Simulation summary

Within r²SCAN+rVV10, orthorhombic SiTe (Cmc21, orthorhombic) is found to have a min ω_opt(Γ) of 58 cm-1, a maximum phonon frequency ω_max at Γ (with NAC) of 510 cm-1 and an average frequency of the IR-active modes of 83 cm-1. Within DFT (r2SCAN), cubic MnGa2O4 (Fd-3m, cubic) is found to have a min ω_opt(Γ) of 136 cm-1. monoclinic NiWO4 was studied in DFT (r2SCAN), where its min ω_opt(Γ) equals 98 cm-1. Within r²SCAN+rVV10, Na2Ge(OH)6 (P-3) is found to have a min ω_opt(Γ) of 122 cm-1, a maximum phonon frequency ω_max at Γ (with NAC) of 3706 cm-1 and an out-of-plane static dielectric constant of 7.51. orthorhombic Ni3V2O8 (Cmce, orthorhombic) was studied in r²SCAN+U, where its min ω_opt(Γ) equals 125 cm-1. Within DFT (r2SCAN), orthorhombic Ca3Mo2O7 (Cmc21, orthorhombic) is found to have a min ω_opt(Γ) of 94 cm-1. Within DFT (r2SCAN), monoclinic Sr2YOsO6 (P21/c, monoclinic) is found to have a min ω_opt(Γ) of 86 cm-1. PbGeO3 (R-3) was studied in DFT (r2SCAN), where its min ω_opt(Γ) equals 85 cm-1 and its highest Γ-point phonon frequency without LO–TO splitting equals 722 cm-1. tetragonal LiSiBO4 (I-4, tetragonal) was studied in r²SCAN+rVV10, where its min ω_opt(Γ) equals 275 cm-1 and its maximum phonon frequency ω_max at Γ (with NAC) equals 1186 cm-1. orthorhombic GdScO3 (Pnma, orthorhombic) was studied in DFT (r2SCAN), where its min ω_opt(Γ) equals 84 cm-1. Within r²SCAN+rVV10, tetragonal CuZn2GaTe4 (I-42m, tetragonal) is found to have a min ω_opt(Γ) of 56 cm-1 and a maximum phonon frequency ω_max at Γ (with NAC) of 216 cm-1. KCaV2F9 (C2221) was studied in r²SCAN+U, where its min ω_opt(Γ) equals 30 cm-1. Within r²SCAN+U, monoclinic LiCoPO4 (Cc, monoclinic) is found to have a min ω_opt(Γ) of 88 cm-1. tetragonal Ba2YCu3O6 (P4/mmm) was studied in r²SCAN+U, where its min ω_opt(Γ) equals 51 cm-1. Gd2Si2O7 (P-1) was studied in DFT (r2SCAN), where its min ω_opt(Γ) equals 43 cm-1. Within DFT (r2SCAN), orthorhombic BaCa2RhO5 (Immm, orthorhombic) is found to have a min ω_opt(Γ) of 75 cm-1. Within r²SCAN+rVV10, rhombohedral K2TlGdI6 (R3, rhombohedral) is found to have a min ω_opt(Γ) of 28 cm-1. orthorhombic Sc3NiC4 (Immm, orthorhombic) was studied in DFT (r2SCAN), where its min ω_opt(Γ) equals 199 cm-1 and its highest Γ-point phonon frequency without LO–TO splitting equals 1042 cm-1. zinc-blende ZnO was studied in r²SCAN+rVV10, where its min ω_opt(Γ) equals 398 cm-1 and its maximum phonon frequency ω_max at Γ (with NAC) equals 566 cm-1. Within r²SCAN+U, Sr2CoGe2O7 (P-421m) is found to have a min ω_opt(Γ) of 61 cm-1. Within r²SCAN+rVV10, zinc-blende ZnTe is found to have a min ω_opt(Γ) of 181 cm-1 and a maximum phonon frequency ω_max at Γ (with NAC) of 208 cm-1. Within r²SCAN+U, tetragonal CrTaO4 (I41md, tetragonal) is found to have a min ω_opt(Γ) of 113 cm-1. Within r²SCAN+U, monoclinic NaYMnWO6 (P21, monoclinic) is found to have a min ω_opt(Γ) of 88 cm-1. orthorhombic Hg3GeI2 (Cmce, orthorhombic) was studied in r²SCAN+rVV10, where its min ω_opt(Γ) equals -11 cm-1 and its maximum phonon frequency ω_max at Γ (with NAC) equals 257 cm-1. orthorhombic CaCdSe2 (Pmn21, orthorhombic) was studied in r²SCAN+rVV10, where its min ω_opt(Γ) equals 33 cm-1 and its highest Γ-point phonon frequency without LO–TO splitting equals 229 cm-1. Within DFT (r2SCAN), Zr3AlC4 (Pm-3m) is found to have a min ω_opt(Γ) of 181 cm-1 and a highest Γ-point phonon frequency without LO–TO splitting of 558 cm-1. Within r²SCAN+rVV10, orthorhombic LiRhAl3 (Cmcm, orthorhombic) is found to have a min ω_opt(Γ) of 96 cm-1 and a highest Γ-point phonon frequency without LO–TO splitting of 500 cm-1. trigonal Cd(OH)Cl (P-3m1, trigonal) was studied in r²SCAN+D4, where its min ω_opt(Γ) equals 34 cm-1, its maximum phonon frequency ω_max at Γ (with NAC) equals 3765 cm-1 and its out-of-plane static dielectric constant equals 4.15. Within DFT (r2SCAN), monoclinic Sc2V3O8 (C2/m, monoclinic) is found to have a min ω_opt(Γ) of 183 cm-1. Mn2VO5 (C2/c) was studied in r²SCAN+U, where its min ω_opt(Γ) equals 84 cm-1. Ca3FeRhO6 (R-3c) was studied in DFT (r2SCAN), where its min ω_opt(Γ) equals 140 cm-1. Within r²SCAN+rVV10, tetragonal AgInSiS4 (I-4, tetragonal) is found to have a min ω_opt(Γ) of 53 cm-1, a maximum phonon frequency ω_max at Γ (with NAC) of 555 cm-1 and a largest principal static dielectric constant of 8.69.